DFT results

compound & space group & case & method & remark & result \\
\hline
La6RuSn2 & #189 & 119Sn Mössbauer parameters & DFT (r2SCAN) & - & field gradient Vzz (Sn) -1.66 ×10²¹ V/m² \\
CrPdAs & P-62m & - & r²SCAN + spin-orbit coupling & - & orbital moments (spins along c, Cr) -0.012 μB; orbital moments (spins along a, Cr) -0.012 μB \\
AsNa3S3 & #198 & Gd replacing Na, 4a site (0.82, 0.82, 0.82), most favorable growth conditions for the defect & r²SCAN with HSE06 band edges & further charges may be stable & formation energy with Fermi level at valence band top (charge +2) -1.28 eV; formation energy with Fermi level at valence band top (charge +1) 0.55 eV \\
CrNi4 & #71 & - & DFT (r2SCAN) & - & energy of formation 0.04 eV/atom \\
Mn2Ge3O8 & C2/m & - & r²SCAN + spin-orbit coupling & - & magnetic anisotropy constant 0.031 MJ/m³; magnetic anisotropy energy 0.014 meV per magnetic atom \\
GaMnPtRh & #47 & - & r²SCAN + spin-orbit coupling & - & magnetic anisotropy constant 0.0080 MJ/m³; magnetic anisotropy energy 0.0029 meV per magnetic atom \\
L12 Co3Ta & #221 & neutral vacancy on the Ta sublattice, Ta-rich limit & DFT (r2SCAN) & ends as Co on Ta's site, 4.4 Å from a vacancy of Co & change of net moment 5 μB \\
NbAs (001) deposited on In (001) & - & - & r²SCAN+rVV10 & the work of separation and contact potential missed their lab checks & work of separation 0.95 J/m²; contact potential 0.32 eV \\
Rb2AgRuBr6 & C2/m & - & r²SCAN+rVV10 & - & calculated least direct gap 0.58 eV \\
CoFeSi & #164 & - & DFT (r2SCAN) & - & states at the Fermi level per eV per atom of its element (Fe 3d) 0.21; states at the Fermi level per eV per atom of its element (Co 3d) 0.18; states at the Fermi level per eV per atom of its element (Si 3p) 0.16 \\
Cu2ZnSnSe3S & Cm & - & DFT (r2SCAN) & - & rms displacement at 298 K (S, a) 0.096 Å; rms displacement at 298 K (S, b) 0.104 Å; rms displacement at 298 K (S, c) 0.098 Å \\
Br7Cu2Pb2 & #12 & - & r²SCAN+rVV10 shifted to the HSE06 gap & - & refractive index at 589 nm 1.43 \\
cubic double perovskite Ba2O6ScTa & - & interstitial H atom, in the growth limit that most favours this defect & r²SCAN with HSE06 band edges & - & formation energy with Fermi level in mid gap 0.91 eV \\
Sr2Ir2GaSi & P4mm & 193Ir Mössbauer spectrum & DFT (r2SCAN) & - & quadrupole splitting (Ir) 2.27 mm/s; field gradient Vzz (Ir) 14.3 ×10²¹ V/m²; field gradient's asymmetry (Ir) 0.44 \\
Pd4AgAu4 & I4/mmm & - & DFT (r2SCAN) & - & field gradient Vzz (Au) -3.07 ×10²¹ V/m²; field gradient's asymmetry (Au) 0.57; quadrupole coupling size (Au) 40.6 MHz; highest NQR line (Au) 21.3 MHz \\
PtCr2Te6 & P-31m & - & r²SCAN + spin-orbit coupling & - & magnetic anisotropy constant -3.25 MJ/m³; magnetic anisotropy energy -2.4 meV per magnetic atom \\
IrTeY2 & #160 & - & r²SCAN+rVV10 & - & field gradient Vzz (Ir) 4.25 ×10²¹ V/m²; field gradient's asymmetry (Ir) 0.00; quadrupole coupling size (Ir) 83.9 MHz; highest NQR line (Ir) 41.9 MHz \\
Cl4MnNa2 & #55 & - & r²SCAN + spin-orbit coupling & - & magnetic anisotropy constant 0.050 MJ/m³; magnetic anisotropy energy 0.049 meV per magnetic atom \\
Mg2MnS8Ti3 & #166 & - & hybrid DFT (HSE06) & - & calculated band gap 0.82 eV \\
SrCu2SiS4 & I-42m & - & DFT (r2SCAN) & - & rms displacement at 298 K (Sr, c) 0.125 Å; rms displacement at 298 K (Sr, perpendicular to c) 0.107 Å; rms displacement at 298 K (Cu, c) 0.160 Å; rms displacement at 298 K (Cu, perpendicular to c) 0.136 Å; rms displacement at 298 K (Si, c) 0.093 Å; rms displacement at 298 K (Si, perpendicular to c) 0.085 Å \\
SrZrIr2Al & I-4m2 & - & DFT (r2SCAN) & - & field gradient Vzz (Ir) -18.7 ×10²¹ V/m²; field gradient's asymmetry (Ir) 0.97; quadrupole coupling size (Ir) 369 MHz; highest NQR line (Ir) 212 MHz \\
Y2Au3Al4Si2 & Cmmm & - & DFT (r2SCAN) & - & field gradient's asymmetry (Si) 0.46 \\
EuCu & Pm-3m & - & r²SCAN+U & - & spin wave stiffness 103 meV Å²; exchange stiffness 6.7 pJ/m \\
Cu3MgFe2O8 & R-3m & - & DFT (r2SCAN) & - & spin wave stiffness 784 meV Å²; exchange stiffness 11 pJ/m \\